{"formula": "Mg3Ni4In2", "sg": "P-3m1", "xc": "r2SCAN", "Bader volume averaged over Mg sites [Å³]": 5.7, "Bader volume averaged over Ni sites [Å³]": 18.8, "Bader volume averaged over In sites [Å³]": 20.8}
{"formula": "Cs5F6K", "sg": "C2/m", "xc": "r2SCAN", "Bader volume averaged over Cs sites [Å³]": 35.5, "Bader volume averaged over K sites [Å³]": 21.2, "Bader volume averaged over F sites [Å³]": 18.3}
{"formula": "AuF4Rb", "sg": "I4/mcm", "xc": "r2SCAN", "Bader volume averaged over Rb sites [Å³]": 25.4, "Bader volume averaged over Au sites [Å³]": 19.0, "Bader volume averaged over F sites [Å³]": 16.4}
{"formula": "AuCr4S8", "sg": "F-43m", "xc": "r2SCAN", "Bader volume averaged over Au sites [Å³]": 22.7, "Bader volume averaged over Cr sites [Å³]": 9.4, "Bader volume averaged over S sites [Å³]": 22.8}